Calculated properties

r2SCAN run on Mg2Ag4Ga5 (space group #71) finished: real relative permittivity (n² − k²) at 633 nm = -21, dielectric loss factor ε″ at 633 nm wavelength = 34
r²SCAN+rVV10 run on C9H7ClN2S2 (space group #4) finished: electron band mass = 3.40 m_0
HSE06 run on Rb2HgF5 (space group #15) finished: computed electronic band gap = 1.51 eV
r2SCAN run on Ti8C4N3 (space group #12) finished: Im ε_inter at ħω = 0.5 eV = 51, Im ε_inter at ħω = 0.75 eV = 38, Im ε_inter at ħω = 1 eV = 30, Im ε_inter at ħω = 1.25 eV = 21, Im ε_inter at ħω = 1.5 eV = 21, Im ε_inter at ħω = 2 eV = 16
r2SCAN run on Y12Co6Au (space group #204) finished: orbital-resolved DOS at EF for Y 4d (eV⁻¹ per Y atom) = 0.79, orbital-resolved DOS at EF for Co 3d (eV⁻¹ per Co atom) = 0.60, orbital-resolved DOS at EF for Au 5d (eV⁻¹ per Au atom) = 0.036
r2SCAN run on BaMo3As3 (space group #176) finished: E_f = -0.57 eV/atom
r²SCAN+U run on NaCeIn2I6 (space group #146) finished: magnetic moment at the Ce site = 1.03 μ_B
r²SCAN+U run on Sr2YPuO6 (space group #14) finished: hull distance = 0.0 meV atom⁻¹, crystallographic density Dx = 6.60 g/cm^3